Computed values

1. CeBr2Cl6 (C2/c): r2SCAN+rVV10 electron DOS effective mass 35 m0, NC (300 K) 5.2e+21 per cm³, energy of the next conduction band above the lowest one 0.00 eV, hole effective mass mh* 4.3 m0, hole density-of-states effective mass 5.6 m0, effective DOS Nv (T = 300 K) 3.3e+20 per cm³
2. KRbPoSe4 (Cm): r2SCAN+rVV10 electron DOS effective mass 1.6 m0, NC (300 K) 5.3e+19 per cm³, energy of the next conduction band above the lowest one 0.67 eV, hole effective mass mh* 0.56 m0, hole density-of-states effective mass 0.66 m0, effective DOS Nv (T = 300 K) 1.4e+19 per cm³
3. PdCsF3 (Pm-3m): r2SCAN electron DOS effective mass 4.2 m0, NC (300 K) 2.2e+20 per cm³, energy of the next same-spin conduction band above the lowest conduction band 0.64 eV, hole effective mass mh* 1.0 m0, hole density-of-states effective mass 9.7 m0, effective DOS Nv (T = 300 K) 7.6e+20 per cm³
4. WGd6O12 (R-3): r2SCAN electron DOS effective mass 14 m0, NC (300 K) 1.3e+21 per cm³, energy of the next same-spin conduction band above the lowest conduction band 0.06 eV, hole effective mass mh* 5.6 m0, hole density-of-states effective mass 15 m0, effective DOS Nv (T = 300 K) 1.5e+21 per cm³
5. Sn2Zn2SbP3 (C2): r2SCAN+rVV10 electron DOS effective mass 0.090 m0, NC (300 K) 6.7e+17 per cm³, energy of the next conduction band above the lowest one 0.61 eV, hole effective mass mh* 0.30 m0, hole density-of-states effective mass 0.51 m0, effective DOS Nv (T = 300 K) 9.1e+18 per cm³
6. Ba4MgGe2N6 (Fddd): r2SCAN electron DOS effective mass 0.58 m0, NC (300 K) 1.1e+19 per cm³, energy of the next conduction band above the lowest one 0.38 eV, hole effective mass mh* 2.9 m0, hole density-of-states effective mass 6.0 m0, effective DOS Nv (T = 300 K) 3.7e+20 per cm³
7. C16H13NO2 (P-1): r2SCAN+rVV10 electron DOS effective mass 5.3 m0, NC (300 K) 3e+20 per cm³, energy of the next conduction band above the lowest one 0.20 eV, hole effective mass mh* 6.4 m0, hole density-of-states effective mass 5.6 m0, effective DOS Nv (T = 300 K) 3.4e+20 per cm³
8. Pu3Rb2AsO12 (P1): r2SCAN electron DOS effective mass 3.8 m0, NC (300 K) 1.9e+20 per cm³, energy of the next same-spin conduction band above the lowest conduction band 0.22 eV, absolute energy difference between the majority- and minority-spin conduction band edges 0.10 eV, hole effective mass mh* 5.0 m0, hole density-of-states effective mass 2.9 m0